Calculated properties

* h-BN (P63/mmc), W on B's site, in the growth that favours it most: r2SCAN+rVV10 with HSE06 band edges midgap formation energy 6.07 eV
* B11 TiAg (100), terminated by half a plane of TiAg, with TiAg beneath: DFT-r2SCAN tensile surface stress τ averaged over in-plane directions 2.0 N/m
* Li4Ca(BO3)2 (Pnnm, #58), Be(B) defect, in the growth limit that most favours this defect: r2SCAN with HSE06 band edges E_form at the VBM (q = +1) 1.19 eV, E_form at the VBM (q = 0) 1.74 eV, E_form at the VBM (q = -1) 3.24 eV
* AgGaTe1.25S0.75 (I-42d), random alloy: r2SCAN+rVV10 ΔE_f -0.39 eV per atom
* Ni0.625Zn0.375O (Fm-3m), random alloy: r2SCAN+U V/N 9.4 A^3/atom
* FeSnRuO6 (110) (P42nm, #102), terminated by 3 O, with Fe2Sn2Ru2O6 beneath: DFT-r2SCAN surface energy per unit area 0.93 J m-2
* CuCdAlTe3 (Cm), N on Te's site, site 2a at 0.15 0 0.88: DD-RSH-CAM E(0/−) - E_VBM 0.04 eV, E_CBM - E(0/−) 1.84 eV
* Cr2GaC (P63/mmc): DFT-r2SCAN ΔE_f -0.10 eV per atom
* Cr2Te2IBr (Pmm2): r2SCAN+rVV10 minimum Cr–Br interatomic distance 2.55 Å, minimum Cr–I interatomic distance 2.71 Å, minimum Cr–Te interatomic distance 2.72 Å
* Mg2SnSiP4 (I-4, #82), Al(Si) defect: r2SCAN with HSE06 band edges (remark: further charges may be stable) number of unpaired electrons in the 0 charge state 1, number of unpaired electrons in the -1 charge state 0.00
* HfZrO4 (Pc), Mg on Hf's site next to W on Hf's site, an ordered alloy: PBE0 (remark: some electrons of Mg_Hf–W_Hf(-5) may be the host's own; Mg_Hf–W_Hf(-5) may not be converged; some electrons of Mg_Hf–W_Hf(-6) may be the host's own; Mg_Hf–W_Hf(-6) may not be converged) E(5−/6−) - E_VBM 5.96 eV
* MgCd2ZnTe4 (I-4, #82), Mn(Mg) defect: r2SCAN+rVV10 with HSE06 band edges number of unpaired electrons in the 0 charge state 5